DFT results

- tetragonal silver neodymium oxide AgNdO2 (I4_1/amd, #141): HSE03 largest atomic spin magnetic moment 2.900 Bohr magnetons
- 4H-silicon carbide, started as P63mc: GFN1-xTB (tight binding) total energy with respect to the R3m structure -651.5 meV atom⁻¹
- Li2Cu2NCl (Immm): GGA-PBEsol (remark: doubtful) effective mass of electrons 0.42 m_0
- cubic manganese diselenide (MnSe2) (Pa-3, #205), no spin: GGA-PBE E − EFM (FM-initialized reference) 284.4 meV per Mn atom
- triclinic Bi2MnO2F5 (P-1, #2): r2SCAN meta-GGA magnetization M 0.40 μ_B/atom
- defect chalcopyrite cadmium thiogallate: GGA-PBE incompressibility 37 GPa
- MoSi2-type Au2Al (I4/mmm, #139): GGA-PBEsol density of electronic states g(E) within roughly 0.2 eV on either side of the Fermi level 0.236 states/eV per atom, average electron speed at the Fermi level 11.58 10⁵ m/s
- monoclinic intermetallic AuCu3Sn4 (C2/m, #12): PW91+SOC density of electronic states g(E) within roughly 0.2 eV on either side of the Fermi level 0.320 states/eV per atom